| Compound | Space group | Theory | net magnetic moment μ [μB/atom] |
|---|---|---|---|
| CsBiF6 | Fm-3m | r2SCAN+rVV10 | 0.00 |